Simulation summary

The band of the rock of SiH3 bonded to Ge (2 modes per cell) at the reacting site after the step SiH3CH3(g) → SiH3* + CH3* (at the two atoms of one dimer (bare Si and bare Ge)) on Si(001)-(2×1) surface terminated with hydrogen except at the reaction site (cell area 2.4 nm²) was studied in rev-vdW-DF2 (remark: the product may have lower forms), where its harmonic freq. (intensity-weighted avg.) equals 486 cm-1.
Ir_Hf in monoclinic hafnia [P21/c] (charge 0, spin 1/2, about C1 symmetry, nucleus: Hf with 7 O at 2.05 to 2.29 Å, 3.35 Å from the atom with the most spin) was studied in r²SCAN on HSE06 geometries (remark: hardly checked against measurements for such a metal; the isotropic part lacks core polarization), where its ¹⁷⁷Hf Fermi contact hyperfine interaction equals 12.3 MHz and its ¹⁷⁷Hf anisotropic hyperfine parameter b (A∥ = a + 2b) equals 0.80 MHz.
Within DFT-HSE06, S on O's site in monoclinic ZrO2 [P21/c] (charge +3, spin 1/2, on the O site with 3 Zr at a mean 2.09 Å, about C1 symmetry, nucleus: O with 4 Zr at 2.07 to 2.30 Å, 2.61 Å from the atom with the most spin) (remark: this charge is never the stable one) is found to have a smallest-magnitude principal value of the ¹⁷O hyperfine tensor of -2.18 MHz, a ¹⁷O HFC principal value A_ii (second largest in magnitude) of -2.32 MHz, an oxygen-17 hyperfine interaction tensor eigenvalue farthest from zero of -10.0 MHz and a core-polarization contribution to the ¹⁷O isotropic hyperfine coupling constant of 1.90 MHz.
Within DFT-r2SCAN, W on Al's site in wurtzite AlN [P63mc] (net spin 2 μB at charge +1 and 3 μB at charge 0) (remark: the spin is unsure; this method missed its lab check) is found to have a (0/+1) charge transition level above the VBM of 3.52 eV and a (0/+1) charge transition level below the CBM of 1.39 eV.
Within r²SCAN+rVV10, w-GaN:In with In at 16.7% of cation sites ((0001) film, +2% biaxial strain, Ga40In8N48 SQS cell, homogeneous polarization switching via the h-BN-like structure) is found to have a transition-state volume per cation of 23.36 Å^3, a c/a at the transition state of 1.500 and a computed VBM–CBM gap (at the transition state) of 1.69 eV.
The band of the rock of CH3 bonded to Si (mixed with the antisymmetric Si-C stretch of CH3 bonded to Si; the lower in wavenumber of 2 such; 3 modes per cell) at the reacting site after the step SiMe3(NMe2) → SiMe3* + NMe2* on bare Rh(111) (1.0 nm² cell) was studied in r²SCAN+rVV10 (remark: such values missed their lab check in r2SCAN+rVV10; the product may have lower forms), where its harmonic freq. (intensity-weighted avg.) equals 694 cm-1 and its harmonic frequency with H replaced by D equals 581 cm-1.
Within DFT-HSE06, Fe_Ga with added H near the a-HfO2/a-InGaZnO4 interface (2.9 angstroms inside the InGaZnO4 (amorphous) from interface 1) (remark: one site in one model; one charge is only metastable; the glass itself may hold the carrier; not checked against measurements) is found to have an E_t − E_v (+1/0), a-InGaZnO4 of 2.88 eV.
Within ωB97M-V/SMD//B3LYP-D4 with 12 explicit outer waters and a learned potential's vibrations, the aqueous conversion of [Cu(C8H4O4)(H2O)2]⁻ (T-shaped, singlet, ligand bound by 1 carboxyl O) to [Cu(C8H4O4)(H2O)3]⁻ (tetrahedral, singlet, ligand bound by 1 carboxyl O) (balanced by liquid water; ligand, in any protonation state: phthalate) (remark: not checked against measurements; unsure by about 10 kJ/mol) is found to have a Gibbs energy change under standard-state conditions at 25 °C of 10.0 kJ mol⁻¹.
Within r²SCAN+rVV10, the band of the Si-O stretch of OH bonded to Si (mixed with the bend of OH bonded to Si; motion of the slab's own bonds; 10 modes per cell) at the reacting site before the step O-H* + RuCpEt(CO)2 → O-Ru(C5H5)(CO)2* + C2H6 on α-cristobalite SiO2(101) with 4.9 single silanols per nm² (1.6 nm² cell) (remark: such values missed their lab check in r2SCAN+rVV10) is found to have a harmonic freq. (intensity-weighted avg.) of 922 cm-1 and a harmonic frequency with H replaced by D of 879 cm-1.
Within DFT-PBEsol, a single W adatom on one layer of pseudomorphic Ru on Mo(110) (remark: not checked against measurements; probably depends on the cell's size; the added element's arrangement is assumed) is found to have an E_a for hopping along the fast-diffusion direction of 0.709 eV and a surface exchange barrier of 0.500 eV.
Within DFT-HSE06, an O-vacancy defect near the SiO2/Si0.25Ge0.75(001) interface, Si0.25Ge0.75 strain-free (2-coordinate site (bonded to Si) in a-SiO2, 2.9 Å away from interface 2, electron chemical potential at the Si0.25Ge0.75 VBM, O2 molecules as reservoir) (remark: one site in one model; not checked against measurements) is found to have a formation energy of the defect with charge q = +2 of 8.34 eV, a formation energy of the defect with charge q = +1 of 8.07 eV and a formation energy of the defect with charge q = 0 of 4.98 eV.
Within optB88-vdW//rev-vdW-DF2, the surface reaction N(CH3)2_ad → CH3NCH2_ad + H_ad on Si-terminated NbSi2(10-12) in the presence of 5.9 coadsorbed N per nm² (surface cell area 1.53 nm²) (remark: the same calculation in rev-vdW-DF2 missed its lab check on clean surfaces' barriers; the surface itself rearranges; the layer has a lower arrangement that the search missed; the barrier may be too low, as DFT didn't follow the whole path) is found to have an activation barrier relative to the adsorbed reactant of 1.25 eV.
Within r²SCAN with HSE06 band edges, Li_In in Al3InP4 [P-43m] (chemically ordered alloy, growth conditions giving the lowest formation energy, Δμ(Li) = -1.19 eV, Δμ(In) = -0.64 eV with respect to elemental Li and In) (remark: the defect may not keep this charge in a larger cell; not checked against measurements) is found to have an energy of formation for net charge +2 with the electron chemical potential at the VBM of 3.50 eV.
Ru(tmm)(CO)3* → Ru(CO)3* + tmm* on Ru(10-15) precovered with 8.9 O per nm² (1.69 nm² cell, tmm: trimethylenemethane) was studied in rev-vdW-DF2 (remark: this method missed its lab check on clean surfaces' barriers; the layer has a lower arrangement that the search missed; the layer rearranges into a higher form than its reference, and a lower one may exist; the search may have missed a lower arrangement of the layer; the clean surface's value is doubtful), where its TS energy shift, covered minus clean surface, gas-referenced equals 2.75 eV.
Within DFT-HSE06, N_O with added H near the a-HfO2/a-In3GaZn2O8 interface (2.6 angstroms inside the In3GaZn2O8 (amorphous) from interface 1) (remark: one site in one model; the passivant doesn't stay bonded at the defect) is found to have a net spin moment of the cell at charge +3 of 1 μB and a Hirshfeld spin population of the most spin-polarized atom, N, charge state +3 of 0.62 μB.
Within DD-RSH-CAM, a vanadium-for-Sr substitution in tausonite (STO) (remark: less sure for a partly filled d or f shell; this method missed its lab check) is found to have a (-1/0) charge transition level above the VBM of 3.80 eV and a (-1/0) charge transition level below the CBM of 0.46 eV.